Simulation summary

At the WC level, ordered Cd₀.₅Hg₀.₅Se in P4̄m2 (under biaxial strain of -0.5% in the (001) plane) shows a ΔE vs. the undeformed cell of 0.134 meV/atom and a direction-averaged in-plane stress σ_ip (positive for tension) of -0.160 GPa. At the PBE level, Rb₂PdC₂ in P3̄m1 (under biaxial strain of +0.75% in the (0001) plane) shows a ΔE vs. the undeformed cell of 0.331 meV/atom and a direction-averaged in-plane stress σ_ip (positive for tension) of 0.342 GPa. At the MACE-MPA-0 (machine-learned potential) level, InGaZnO4 in R3m (-1.5% uniaxial strain along [0001]) shows a ΔE vs. the undeformed cell of 1.410 meV/atom and a uniaxial stress (+ tensile, − compressive) of -2.427 GPa. At the PET-OMat-S (machine-learned potential) level, Sn₂CSi in P3m1 (+1.2% strain applied along the [0001] axis) shows a ΔE vs. the undeformed cell of 1.066 meV/atom and a uniaxial stress (+ tensile, − compressive) of 1.371 GPa. According to PBEsol, ordered Hf₀.₂₅Ti₀.₇₅O₂ in Pmmm (+0.8% strain applied along the [010] axis) has a ΔE vs. the undeformed cell of 0.729 meV/atom and a uniaxial stress (+ tensile, − compressive) of 3.083 GPa. According to MACE-MPA-0 (machine-learned potential), TiCoNi₂Al₂ in Amm2 (+0.8% strain applied along the [010] axis) has a ΔE vs. the undeformed cell of 0.421 meV/atom and a uniaxial stress (+ tensile, − compressive) of 1.367 GPa. At the PBEsol level, In₃AlSb₂As₂ in C2 (under biaxial strain of -1.6% in the (100) plane) shows a ΔE vs. the undeformed cell of 3.918 meV/atom and a direction-averaged in-plane stress σ_ip (positive for tension) of -1.219 GPa. At the PET-OMat-S (machine-learned potential) level, GeSi2N4 in P21/m (+4.5% shear strain between [010] and [100]) shows a ΔE vs. the undeformed cell of 5.881 meV/atom and a shear component of the stress tensor of 3.765 GPa. At the PBEsol level, a 2D slab of gallium monotelluride (GaTe) (both in-plane lattice constants changed by +1%) shows a ΔE vs. the undeformed cell of 1.387 meV/atom and an average in-plane stress (tensile positive) of 0.728 N/m. According to MEAM (force field), MnCo₄Ni₃ in P4̄m2 (+2% strain applied along the [001] axis) has a ΔE vs. the undeformed cell of 2.149 meV/atom and a uniaxial stress (+ tensile, − compressive) of 3.107 GPa. At the r2SCAN level, InGaAlSb₃ in P3m1 (+0.75% strain applied along the [11̄00] axis) shows a ΔE vs. the undeformed cell of 0.414 meV/atom and a uniaxial stress (+ tensile, − compressive) of 0.567 GPa. At the PET-OMat-S (machine-learned potential) level, gallium mononitride (GaN) (under biaxial strain of +2% in the (0001) plane) shows a ΔE vs. the undeformed cell of 11.69 meV/atom and a direction-averaged in-plane stress σ_ip (positive for tension) of 7.545 GPa. At the r2SCAN level, niobium iron antimonide (NbFeSb) in F4̄3m (shear strain of +2.25% between the [001] and [110] directions) shows a ΔE vs. the undeformed cell of 1.962 meV/atom and a shear component of the stress tensor of 1.617 GPa. According to rigid-ion Morse (force field), scandium sesquioxide (Sc₂O₃) in C2/m (-3.6% strain applied along the [001] axis) has a ΔE vs. the undeformed cell of 13.06 meV/atom and a uniaxial stress (+ tensile, − compressive) of -9.331 GPa. According to PET-OMat-S (machine-learned potential), HfMoN₂ in P6̄m2 (under biaxial strain of +2.4% in the (112̄0) plane) has a ΔE vs. the undeformed cell of 21.53 meV/atom and a direction-averaged in-plane stress σ_ip (positive for tension) of 12.86 GPa. At the PET-MAD-S 1.6 (machine-learned potential) level, divanadium hydride (V₂H) in C222 ((100) plane strained biaxially by -2.4%, remaining dimensions unchanged) shows a ΔE vs. the undeformed cell of 14.28 meV/atom and a direction-averaged in-plane stress σ_ip (positive for tension) of -10.22 GPa.